interstitial K in amorphous TaN, starting positions at the largest voids, after relaxation, mean over sites; RPBE on r2SCAN geometries (remark: not checked against measurements; a learned potential made the glass; the glass settled further at some sites); solution energy relative to bulk K 2.43 eV
NbP in I41md, free-standing 0.67 nm thick (100) film, 4 atomic layers, 300 K, current along [001]; PBEsol on rescaled r2SCAN geometries (remark: not checked against measurements); ballistic-limit G/W 2.36 G₀/nm; conductance per unit cross-section in the ballistic limit 0.275 ×10¹⁵ S/m²; per-area ballistic conductance ratio (G/A)/(G/A)_bulk 10.2; σ/σ_bulk in the constant relaxation time approximation with τ = τ_bulk 8.32
amorphous oxide of In and Zn in the atomic ratio 1:1, O atom (bonded to 2 In and 1 Zn; 3.38 Å from the defect) at an O vacancy (charge +2; the missing O was bonded to 3 In and 1 Zn; nearest metals Zn at 2.1 Å, In at 2.2 Å, In at 2.5 Å, In at 2.7 Å and Zn at 3.4 Å); LAK on r2SCAN geometries (remark: such values missed their lab check; a learned potential made the glass); ¹⁷O quadrupolar coupling constant C_Q 4.94 MHz
c-Si, (Cᵢ–Nᵢ) defect complex, charge 0, Cs symmetry, local vibrational mode: the 2nd highest of 6, shared by the defect's N and C; DFT (r2SCAN); wave number within the harmonic approximation 1000 cm⁻¹; harmonic frequency calculated in the 64-atom host supercell with one k-point 1011 cm⁻¹; harmonic vibrational frequency with the defect's ¹⁴N replaced by ¹⁵N 978 cm⁻¹; harmonic vibrational wavenumber after ¹²C → ¹³C isotopic substitution of the defect's C 989 cm⁻¹
isolated Ni⁰–As⁰ atom pair, lowest-lying state found, unrestricted orbitals; scalar-relativistic r2SCAN; mean-square total spin ⟨S²⟩ at a distance of 1.2 Å 3.76; mean-square total spin ⟨S²⟩ at a distance of 1.3 Å 3.76; mean-square total spin ⟨S²⟩ at a distance of 1.4 Å 0.76; mean-square total spin ⟨S²⟩ at a distance of 1.5 Å 0.76; mean-square total spin ⟨S²⟩ at a distance of 1.6 Å 0.76; mean-square total spin ⟨S²⟩ at a distance of 1.8 Å 0.77
gaseous HfH3, name: hafnium trihydride; ωB97X-D3(BJ); Hf partial atomic charge (Hirshfeld) 0.61 e; Hirshfeld charge q(H) per atom -0.20 e; Hirshfeld spin population on the Hf atom 0.97; spin population (Hirshfeld) of each hydrogen atom 0.01
Ni2Al3 in P-3m1, stoichiometric crystal; RPBE + transition-state theory with r2SCAN vibrations (remark: the same calculation in r2SCAN missed its lab check on diffusion in compounds; leaves out a mechanism that could be faster; a lower path may exist); Ea of the formula-unit net-transport diffusivity (not tracer) at 300 °C, ⊥ c 3.09 eV; lg(D⊥c/(cm²/s)) for net, non-tracer transport of complete formula units, T = 100 °C -42.7; lg(D⊥c/(cm²/s)) for net, non-tracer transport of complete formula units, T = 300 °C -28.2; lg(D⊥c/(cm²/s)) for net, non-tracer transport of complete formula units, T = 400 °C -24.1
NbO(OH)⁺ + O + 2e⁻ channel in electron ionization of gaseous NbO₂(OH); r2SCAN-D4//ωB97X-D3(BJ) (remark: not checked against measurements); 0 K thermochemical threshold energy 14.17 eV